DFT results

compound  space group  system  theory  remark  result
Si8H19AlCl2N2  P21, No. 4  -  rVV10  -  directionally averaged hole effective mass (harmonic mean) 2.296 m₀
2H-aluminum phosphide  -  -  LDA  -  directionally averaged hole effective mass (harmonic mean) 0.448 m₀
PbSr3H2  Cmcm, No. 63  -  r²SCAN  -  directionally averaged hole effective mass (harmonic mean) 0.493 m₀; GH 19.50 GPa; E_Hill 47.60 GPa; Poisson's ratio (Voigt–Reuss–Hill average) 0.221; longitudinal sound speed in the polycrystalline material 3.383 km s⁻¹
digallium pentatelluride  I4/m, No. 87  +3.38% shear strain between [001] and [100]  HSE  doubtful  directionally averaged hole effective mass (harmonic mean) 0.459 m₀
silver tricyanomethanide  Ima2, No. 46  at 4 GPa  MS1  doubtful  directionally averaged hole effective mass (harmonic mean) 2.572 m₀
ScInO3  R3m, No. 160  -  GGA-PBEsol  -  directionally averaged hole effective mass (harmonic mean) 0.692 m₀; GH 57.87 GPa; E_Hill 155.4 GPa; second-order elastic constant C11 266.1 GPa; second-order elastic constant C12 177.6 GPa
HZO  Pc, No. 7  -  r²SCAN  -  directionally averaged hole effective mass (harmonic mean) 1.831 m₀
HgMg2Se2Te  Cm, No. 8  -  r²SCAN  doubtful  directionally averaged hole effective mass (harmonic mean) 0.377 m₀